Computed values

defect complex of an oxygen vacancy and an added hydrogen atom near the a-Al₂O₃/a-In₃GaZn₂O₈ heterointerface, within non-crystalline In₃GaZn₂O₈, 2.6 Å from interface no. 1
functional: TASK
remark: one site in one model; one charge is only metastable; the glass itself may hold the carrier; the passivant doesn't stay bonded at the defect; includes a wider rearrangement of the stack; its depth differs with its charge; the same calculation in HSE06 missed its lab check
(+3/+2) charge transition level above the a-In₃GaZn₂O₈ VBM: 2.22 eV

an O vacancy near the interface of amorphous HfO2 on amorphous In3GaZn2O8, 0.7 Å into the amorphous In3GaZn2O8 from interface 2, at a site bonded to 1 Hf + 3 In
functional: TASK
remark: one site in one model; one charge is only metastable; the glass itself may hold the carrier; not converged with the cell's size; a lower structure may be missing; the same calculation in HSE06 missed its lab check
(+2/+1) charge transition level above the a-In₃GaZn₂O₈ VBM: 2.33 eV